First-principles data

| Compound | Symmetry | System | Method | Remark | ΔE_sub [eV] |
|---|---|---|---|---|---|
| ZnSiN2 | I-42d | Al substituting for Zn, 1 in 8 | DFT-LDA | doubtful: it includes the strain energy of another functional's geometry | 0.09 |
| HfTi3C3N | R3m, #160 | Na_Hf center, 1/4 substitution | DFT (PBEsol) | - | 5.36 |
| HfNi2Si2 | I4/mmm, #139 | Au_Hf center, 1/5 substitution | DFT (PBEsol) | - | 3.92 |
| Sn3PtS5Se3 | Pm | Te substituting for S (site 1 of 5), 1 in 10 | optB88-vdW | doubtful: it includes the strain energy of another functional's geometry | 0.89 |